## CePt (Pm-3m)
PET-OMat-S (machine-learned potential) results
remark: without LO-TO splitting
top optical phonon: 82 cm-1

## SiSn (No. 186), (0001) biaxial strain, ε<sub>∥</sub> = +3%, ε<sub>⊥</sub> = 0
PET-OMAD-S (machine-learned potential) results
remark: without LO-TO splitting
top optical phonon: 315 cm-1